Calculated properties

The N-Y pair (NO–YGe) in alpha-quartz GeO₂ (charge 0, spin 1, about C1 symmetry, nucleus: O with 1 Ge at 1.70 Å and 1 Y at 2.08 Å, 2.91 Å from the atom with the most spin) was studied in DD-PBE0 on HSE06 geometries, where its isotropic hyperfine parameter a for ¹⁷O equals -4.05 MHz, its anisotropic part b of the ¹⁷O hyperfine interaction (A∥ = a_iso + 2b) equals -1.73 MHz, its eQV_zz/h at the ¹⁷O nucleus equals -6.10 MHz and its net spin within the atom's Voronoi cell equals 0.018 electrons.